With r2SCAN meta-GGA, we obtain for an O atom (neighbours Ga at 1.86 Å (which has 4 O), Zn at 2.00 Å (3 O), Zn at 2.06 Å (4 O), In at 2.32 Å (6 O)) in amorphous InGaZnO4 of low density (4.75 g/cm³) (defect-free, quenched sample 8) (remark: not checked against measurements; a learned potential made the glass) an initial-state O 1s binding-energy shift (relative to its element's mean in the defect-free film) of -0.14 eV.